First-principles data

| formula | case | method | remark | isotropic static electronic polarizability [Å3] |
|---|---|---|---|---|
| gaseous IrO2H2 | name: dihydridodioxoiridium | ωB97M-V without VV10//ωB97X-D3(BJ) | not checked against measurements | 6.70 |
| gaseous TiCl4(CO) | name: carbonyltetrachlorotitanium | ωB97M-V without VV10//ωB97X-D3(BJ) | not checked against measurements | 16.1 |
| gaseous Fe(CO)4(SMe2) | name: tetracarbonyl(dimethyl sulfide)iron | ωB97M-V without VV10//ωB97X-D3(BJ) | not checked against measurements | 20.2 |
| gaseous Mo(acac) | name: (acetylacetonato)molybdenum | ωB97M-V without VV10//ωB97X-D3(BJ) | not checked against measurements; a ground state's spin is unsure | 24.1 |
| gaseous Si(OMe)2(OiPr) | name: isopropoxodimethoxosilicon | ωB97M-V without VV10//ωB97X-D3(BJ) | not checked against measurements | 15.7 |
| gaseous MoCp2Br | name: bromobis(cyclopentadienyl)molybdenum | ωB97M-V without VV10//ωB97X-D3(BJ) | not checked against measurements | 23.6 |
| gaseous PEt3 | name: triethylphosphine | ωB97M-V without VV10//ωB97X-D3(BJ) | not checked against measurements | 15.7 |
| gaseous BHCl2 | name: dichloroborane | ωB97M-V without VV10//ωB97X-D3(BJ) | not checked against measurements | 6.42 |
| gaseous Cr(acac)2 | name: bis(acetylacetonato)chromium | ωB97M-V without VV10//ωB97X-D3(BJ) | not checked against measurements | 25.6 |
| gaseous RuI2(CO)4 | name: tetracarbonyldiiodoruthenium | ωB97M-V without VV10//ωB97X-D3(BJ) | not checked against measurements | 24.4 |
| gaseous MoOBr2 | name: dibromooxomolybdenum | ωB97M-V without VV10//ωB97X-D3(BJ) | not checked against measurements | 12.8 |
| gaseous SbH2Cl | name: chlorodihydridoantimony | ωB97M-V without VV10//ωB97X-D3(BJ) | not checked against measurements | 8.59 |